[PBEsol + Boltzmann transport with a constant mean free path] ScHCl [R-3m], r2SCAN-optimized geometry (remark: the same calculation in r2SCAN missed its lab check; without dispersion, so weakly bound layers or chains may lie too far apart; so anisotropic that a polycrystal's value can lie far from the mean; numerically unsure, as it hardly conducts in one direction): apparent carrier density from the size of the mean Hall coefficient at 295 K = 0.135 ×10²² cm⁻³
[r²SCAN+rVV10] (11-20) facet of α-AlF3, ligand transfer F* + TiCl4 → Cl* + TiFCl3, which hands Cl to a top Al atom (originally bonded to 5 F), 1.39 nm² surface cell (remark: this method missed its lab check on barriers; a higher saddle may lie on the way; a ligand has nearly transferred in the adsorbed state; a lower path may exist): activation barrier (from the adsorbed state) = 0.36 eV
[PBEsol on r²SCAN geometries] CdS [P63mc], As on S's site at the I2 stacking fault on (0001), defect charge of -1 (remark: not checked against measurements): segregation energy (on the site nearest the fault plane, negative if bound, from the side of the polar fault on which the guest's energy is lower) = 0.018 eV, segregation energy (on the lowest site near the fault, negative if bound, from the side of the polar fault on which the guest's energy is lower) = -0.005 eV
[transition-state theory on ωB97M-V//r²SCAN+rVV10] a-SiO2 with a surface OH coverage of 4.1 per nm², reaction [C2H2N3]* + Hf(NMe2)4 → NMe2* + [C2H2N3]Hf(NMe2)3 (Hf(NMe2)4 = tetrakis(dimethylamido)hafnium) at a full inhibitor layer of 1,2,4-triazole (bound by triazole + OH* → C2H2N3* + H2O; 3.4 per nm²), less one molecule per cell,, 10 Pa gas pressure, 1.45 nm² cell (remark: not checked against measurements; one patch of a glass that a learned potential made; the slab has a lower form; with estimated vibrations): log10 of the net rate per site in s⁻¹, ignoring competing reactions (150 °C) = 4.1, log10 of the net rate per site in s⁻¹, ignoring competing reactions (250 °C) = 2.9, log10 of the net rate per site in s⁻¹, ignoring competing reactions (350 °C) = 1.7
[hybrid DFT (HSE06)] wurtzite AlN with Zn on 8.33% of the cation sites and Ti on 8.33% of the cation sites, stress-free, one quasi-random Al40Zn4Ti4N48 cell, single domain (remark: the same calculation in r2SCAN+rVV10 missed its lab check): piezoelectric constant d33 = 7.3 pm/V, piezoelectric constant d31 = -2.8 pm/V, piezoelectric constant d15 = -2.3 pm/V, piezoelectric constant d33,f of a clamped film (along c) = 5.34 pm/V
[ωB97M-V//ωB97X-D3(BJ)] gaseous SnHMe2, name: hydridodimethyltin: Sn 5p share of the extra electron's orbital in the relaxed anion = 58 %, Sn 5s share of the extra electron's orbital in the relaxed anion = 21 %, C 2p share of the extra electron's orbital in the relaxed anion = 10 %, H 1s share of the extra electron's orbital in the relaxed anion = 8 %, root-mean-square radius of the extra electron's orbital in the relaxed anion = 2.0 Å
[PW6B95-D3(BJ)//ωB97X-D3(BJ)] pre-reactive complex for the protonolysis reaction BCl3 + HN(CH3)2 → BCl2N(CH3)2 + HCl in the gas phase, multiplicity = 1 (remark: not checked against measurements): enthalpy at 298 K relative to the separated reactants = -124.8 kJ/mol
[RPBE//rev-vdW-DF2] PF adsorbed on Rh(211) (remark: the same calculation in rev-vdW-DF2 missed its lab check): formation energy (against HF(g), PH3(g) and H2(g)) = -2.61 eV
[RPBE ΔSCF on r²SCAN+rVV10 geometries] bare, unpassivated NiSi(010) (space group No. 62, Pnma setting, b shortest), Si atom (bonded to 3 H, and to 2 Ni of the surface; one of 2 alike) of intact adsorbed Si2H6, 0.89 nm⁻² coverage (remark: not checked against measurements; the thin slab distorts; the surface is metastable, as it has a lower form; at best metastable, as a reacted form is lower): core-level Si 2p3/2 binding-energy shift (relative to Si bonded to 3 H and Si in gaseous Si2H6, after adding the adsorbate-free surface's work function) = -2.13 eV
[RPBE//rev-vdW-DF2] MoF5* on the Si-terminated hexagonal MoSi2(10-11) surface (remark: the same calculation in rev-vdW-DF2 missed its lab check on binding energies; the surface itself rearranges): harmonic free energy of adsorption at 10 Pa (200 °C) = 0.57 eV, harmonic free energy of adsorption at 10 Pa (300 °C) = 0.87 eV, harmonic free energy of adsorption at 10 Pa (400 °C) = 1.17 eV
[r²SCAN+rVV10] 2-atom molybdenum nucleus on clean WC(0001) (W-terminated), lowest-energy geometry found, no chemical reaction with the support (remark: this method missed its lab check): binding energy per atom against isolated adatoms (positive if bound) = 0.10 eV, energy to detach one atom as an isolated adatom = 0.21 eV, energy per atom relative to the bulk metal = 1.31 eV, binding energy per atom against free atoms (positive if bound) = 4.68 eV
[ωB97X-D3(BJ)] gaseous B(NH3)⁺, singlet, cation of: ammineboron: B-N distance = 1.596 Å
[ωB97M-V//ωB97X-D3(BJ)] gas-phase dissociative electron attachment e⁻ + GeEt3 → GeEt2 + C2H5⁻ (remark: not checked against measurements): thermochemical threshold energy at 0 K = 2.12 eV
[RPBE//rev-vdW-DF2] CH3NH2* dissociation to CH2NH2* + H* at the (321) surface of molybdenum: activation barrier from the adsorbed reactant = 0.86 eV, energy of the transition state relative to the gas-phase reactant = 0.07 eV
[r²SCAN+rVV10] Sn (single atom) / free-standing pristine 1L 1T-HfSe2, adatom at its binding site: Bader charge of Sn = 0.96 e, shortest Sn-Se distance = 2.71 Å, shortest Sn-Hf distance = 3.35 Å
[transition-state theory on rev-vdW-DF2//r²SCAN+rVV10] disordered RuO2 layer on Ru(0001), with 3.8 OH per nm² (a model of ruthenium's native oxide), tricarbonyl(trimethylenemethane)ruthenium adsorbed on a full inhibitor layer of butanethiol (bound by BuSH + OH* → C4H9S* + H2O; 3.8 per nm²), less one molecule per cell,, 1.57 nm² cell, gas at 10 Pa (remark: not checked against measurements; its electronic state is in doubt; one patch of a glass that a learned potential made; the reference layer relaxed to a lower form; with estimated vibrations): log10 of the equilibrium fractional coverage by the intact molecule, ignoring reactions (250 °C) = -9.7
[DFT (r2SCAN)] non-crystalline Ga-Zn oxide of metal composition Ga:Zn = 1:2, O atom (bonded to 4 Zn at 2.01 to 2.04 Å), defect-free, melt-quenched sample 1 (remark: such values missed their lab check; a learned potential made the glass): quadrupole coupling C_Q of ¹⁷O = 3.58 MHz, field-gradient asymmetry η = 0.37
[ωB97M-V//ωB97X-D3(BJ)] gas-phase bond cleavage in RuOBr⁻ yielding RuO + Br⁻ (remark: not checked against measurements): dissociation energy at 0 K = 2.40 eV
[PBE0-D3(BJ)//ωB97X-D3(BJ)] the gas-phase dissociative ionization e⁻ + CF3COOH → CF2C(O)OH⁺ + F + 2 e⁻, parent molecule: trifluoroacetic acid: thermochemical threshold energy at 0 K = 13.84 eV
[DD-RSH-CAM] ferroelectric LiNbO3 [R3c], In on Nb's site: distance from the In atom to its nearest neighbour, O (charge +4) = 1.99 Å, displacement of the In atom from the lattice site (charge +4) = 0.60 Å, distance from the In atom to its nearest neighbour, O (charge +3) = 2.01 Å, displacement of the In atom from the lattice site (charge +3) = 0.51 Å, distance from the In atom to its nearest neighbour, O (charge +2) = 2.03 Å, displacement of the In atom from the lattice site (charge +2) = 0.32 Å
[HSE06-D3(BJ)//r²SCAN+rVV10] 2×1 reconstruction of the Si0.5Ge0.5 (100) surface terminated with one hydrogen per dimerized atom, reaction Ge-H* + PCl3 → Ge-Cl* + PHCl2, 1.22 nm² supercell (remark: r2SCAN+rVV10 missed its lab check on barriers; a lower path may exist; one random arrangement of the alloy): activation barrier (from the adsorbed state) = 1.30 eV, transition-state energy (relative to the separated reactants) = 0.81 eV
[LAK on r²SCAN geometries] non-crystalline In-Zn oxide of metal composition In:Zn = 1:5, O atom (bonded to 2 In and 2 Zn; 3.26 Å from the defect) at interstitial H (charge -1; as a hydroxyl; nearest metals Zn at 2.3 Å, Zn at 2.4 Å, Zn at 2.4 Å, Zn at 2.5 Å and In at 2.8 Å) (remark: such values missed their lab check; a learned potential made the glass; it may ionize in a larger cell; metals trap two of the electrons, and in HSE06 such forms are almost never as stable as charge +1): quadrupole coupling C_Q of ¹⁷O = 2.95 MHz
[DFT (r2SCAN)] F interstitial in amorphous In-Ga-Zn-O (In:Ga:Zn = 3:2:1), at a site where it rests at charge -1 as a fluoride ion, with F bonded to In at 2.11 Å, Zn at 2.23 Å, In at 2.28 Å, Zn at 2.37 Å, Fermi level at the conduction band minimum, against ½F2 (remark: a learned potential made the glass; not checked against measurements; one site in one model): formation energy (charge -1) = -2.53 eV
[harmonic transition-state theory on rev-vdW-DF2] the reaction CH2OH* → CHOH* + H* on Si-terminated IrSi(011) (axes b < a < c) (remark: this method missed its lab check on barriers): log10 of the forward rate constant in s⁻¹ (200 °C) = 8.4, log10 of the forward rate constant in s⁻¹ (300 °C) = 9.3, log10 of the forward rate constant in s⁻¹ (400 °C) = 9.9, log10 of the backward rate constant in s⁻¹ (300 °C, per site at unit coverages) = 9.5
[rev-vdW-DF2//r²SCAN+rVV10] Si(100)-(2×1), with one H on each dimer atom, bis(cyclopentadienyl)ruthenium adsorbed, 1.18 nm² cell (remark: not checked against measurements): molecular adsorption energy (negative if bound) = -0.53 eV
[DFT (r2SCAN)] low-density non-crystalline InGaZnO4 (mass density 5.53 g/cm³), O atom (of a hydroxyl; neighbours In at 2.13 Å (which has 6 O), In at 2.13 Å (5 O); H at 0.972 Å; 0.97 Å from the defect) at interstitial H (charge +1; as a hydroxyl; nearest metals In at 2.6 Å, In at 2.7 Å, Zn at 2.8 Å, Zn at 3.0 Å and In at 3.1 Å) (remark: not checked against measurements; a learned potential made the glass; without the cell's charged background, about 0.2 eV higher per unit of positive charge; with the core hole its sign may differ): initial-state O 1s binding-energy shift (relative to its element's mean in the defect-free film) = 1.23 eV, initial-state O 1s binding-energy shift (relative to the same atom without the defect) = 1.34 eV
[harmonic transition-state theory on r²SCAN+rVV10//rev-vdW-DF2] Si2H6* dissociation to 2 SiH3* on CsCl-type RuSi(110) with Ru/Si termination (remark: the same calculation in rev-vdW-DF2 missed its lab check on barriers; an adsorbate has partly split; it probably has a faster way to split): log10 of the forward rate constant in s⁻¹ (200 °C) = 2.2, log10 of the forward rate constant in s⁻¹ (300 °C) = 4.2, log10 of the forward rate constant in s⁻¹ (400 °C) = 5.7
[PBE0-D3(BJ)] gas-phase reaction PEt2 → PEt + Et: bond dissociation enthalpy at 298 K = 271.3 kJ/mol, reaction entropy at 298 K and 1 bar = 189 J/(mol K)
[ωB97M-V//ωB97X-D3(BJ)] gas-phase dissociation HCOOMe → O2CH + CH3, parent molecule: methyl formate (remark: not checked against measurements): bond dissociation energy at 0 K = 3.87 eV
[rev-vdW-DF2//r²SCAN+rVV10] HCl adsorbed on bare α-Al2O3(1-102), coverage 0.82 per nm², intact (remark: not checked against measurements; at best metastable, as a reacted form is lower in r2SCAN+rVV10): adsorption energy (negative if bound) = -0.48 eV
[transition-state theory on r²SCAN+rVV10] bare Ru(0001), (cyclopentadienyl)tris(dimethylamido)hafnium adsorbed on a full inhibitor layer of benzotriazole (bound by benzotriazole → C6H5N3*; 1.9 per nm²), less one molecule per cell,, 1.57 nm² cell (remark: not checked against measurements; with estimated vibrations): Arrhenius activation energy of molecular desorption (250 °C) = 1.84 eV, log10 of the prefactor of molecular desorption in s⁻¹ (250 °C) = 23.9, log10 of the rate constant of molecular desorption in s⁻¹ (150 °C) = 2.0, log10 of the rate constant of molecular desorption in s⁻¹ (250 °C) = 6.2, log10 of the rate constant of molecular desorption in s⁻¹ (350 °C) = 9.0
[DFT (r2SCAN)] interstitial H near the interface of amorphous ZrO2 on amorphous Al2O3, 0.6 Å into the amorphous Al2O3 from interface 1, bonded to 1 O at charge +1, bonded to 1 Al + 1 Zr at charge -1 (remark: one site in one model; shallow levels aren't counted): stable charge with the Fermi level at the VBM of amorphous ZrO2 = 1 e, stable charge with the Fermi level at the CBM of amorphous ZrO2 = -1 e